First-principles data

TiW3Ge8 [#6] / PET-MAD-S 1.6 (machine-learned potential) / bulk modulus 152 GPa
WMoGeSi3 [#38] / PET-MAD-S 1.6 (machine-learned potential) / bulk modulus 190 GPa
Hg4SeTe2S [#6] / Stillinger-Weber (force field) / bulk modulus 50 GPa
MgZnSn2O6 [#146] / DFT-PBEsol / bulk modulus 157 GPa